Calculated properties

Compound  Space group  Case  Theory  Remark  Result
CdHg2Se2Te  Cm  Br substituting for Te, 1 in 6  OFR2  -  calculated E_LUMO − E_HOMO 0.000 eV
rhombohedral ordered Sn0.0625Ge0.5625Si0.375  R3m  Va_Ge (q = 0) center (site 5 of 9), 48 atoms per supercell  DFT (PBEsol)  -  calculated E_LUMO − E_HOMO 0.000 eV
GaAl2P2As  I-4m2  Pb substituting for Al, 5.56% Pb  hybrid DFT (HSE06)  -  calculated E_LUMO − E_HOMO 0.000 eV
hexagonal VNbNa2S4  P-6m2  Va_S (q = 0) center (3-fold site), 32 atoms per supercell  AM05  doubtful: the moment doesn't fit the electron count, so bands are partly filled on this k-mesh  calculated E_LUMO − E_HOMO 0.000 eV
trigonal SnGaBaH  P3m1  As_Sn center, on 1 of 9 sublattice sites  DFT (r2SCAN)  -  calculated E_LUMO − E_HOMO 0.000 eV; calculated largest eigenvalue gap in the neighborhood of the Fermi level 0.207 eV
Ag3AsO4  P-1  neutral Ag vacancy (site 1 of 4), 32-atom cell  DFT-LDA  -  calculated E_LUMO − E_HOMO 0.000 eV
tetragonal Cd4CsP3  P4/mmm  Sn_P center (4-fold site), on 1 of 12 sublattice sites  DFT (PBEsol)  -  calculated E_LUMO − E_HOMO 0.000 eV
monoclinic TiYSi2O7  C2  Va_O (q = 0) center (site 2 of 4), 33 atoms per supercell  hybrid DFT (HSE06)  -  calculated E_LUMO − E_HOMO 2.946 eV; net spin magnetisation per cell 3 μ_B; maximum atom-resolved spin moment 0.773 μ_B
tetragonal GaSr2BaO4F  I4/mcm  Pb_Ga center, on 1 of 4 sublattice sites  DD-r2SCANH  -  calculated E_LUMO − E_HOMO 2.788 eV; net spin magnetisation per cell 1 μ_B; maximum atom-resolved spin moment 0.197 μ_B
Cu2ZnGeTe4  I-42m  Pd substituting for Cu, 25% Pd  SG4  -  calculated E_LUMO − E_HOMO 0.000 eV
orthorhombic SnSc2MgN4  Pmm2  Va_Sn (q = 0) center, 32 atoms per supercell  hybrid DFT (HSE06)  -  calculated E_LUMO − E_HOMO 0.000 eV
tetragonal ZnHgCd2Se4  P-4m2  Va_Cd (q = 0) center, 32 atoms per supercell  hybrid DFT (HSE06)  -  calculated E_LUMO − E_HOMO 0.000 eV
cubic copper(I) tetracyanoborate  P-43m  vanadium at the Cu position, on 1 of 4 sublattice sites  BLYP+U  doubtful: the cell's symmetry or starting geometry may have kept it from a lower structure  calculated E_LUMO − E_HOMO 0.000 eV
triclinic Ga2In2Se5Te  P1  -  optB88-vdW  -  calculated E_LUMO − E_HOMO 0.125 eV
monoclinic InScLa2O6  P2_1/c  Pb_In center, on 1 of 4 sublattice sites  GW (G0W0 from HSE06)  -  calculated E_LUMO − E_HOMO 1.611 eV
orthorhombic PdTl2Cl3Br  Amm2  Zn_Tl center, on 1 of 8 sublattice sites  hybrid DFT (HSE06)  -  calculated E_LUMO − E_HOMO 0.000 eV
trigonal SnGe4Si  P3m1  Bi_Ge center (next to 1 Si and 3 Sn), on 1 of 16 sublattice sites  optB88-vdW  -  calculated E_LUMO − E_HOMO 0.000 eV
stannite CZGS  I-42m  O_S center, on 1 of 16 sublattice sites  DFT (PBEsol)  -  calculated E_LUMO − E_HOMO 0.188 eV
CoCNO2H5Cl2  C2/c  neutral Cl vacancy, 48-atom cell  hybrid DFT (HSE06)  -  calculated E_LUMO − E_HOMO 0.937 eV; net spin magnetisation per cell 11 μ_B; maximum atom-resolved spin moment 2.661 μ_B
Mg3V2O8  Cmce  Fe substituting for Mg (site 2 of 2), 1 in 6  hybrid DFT (HSE06)  -  calculated E_LUMO − E_HOMO 1.975 eV; net spin magnetisation per cell 4 μ_B; maximum atom-resolved spin moment 3.498 μ_B
tetragonal PbTiO3  P4mm  Ga substituting for Pb, 25% Ga  hybrid DFT (HSE06)  -  calculated E_LUMO − E_HOMO 1.347 eV; net spin magnetisation per cell 1 μ_B; maximum atom-resolved spin moment 0.409 μ_B
Pb6SSe3Te2  C2/m  neutral Pb interstitial, 36-atom cell  vdW-DF3-opt2  -  calculated E_LUMO − E_HOMO 0.024 eV
triclinic In7P2Sb5  P1  Va_P (q = 0) center (site 1 of 2), 28 atoms per supercell  hybrid DFT (HSE06)  -  calculated E_LUMO − E_HOMO 0.000 eV
orthorhombic C3N  Cmmm  C_N (q = 0) center, 32 atoms per supercell  rVV10  doubtful: the moment doesn't fit the electron count, so bands are partly filled on this k-mesh  calculated E_LUMO − E_HOMO 0.000 eV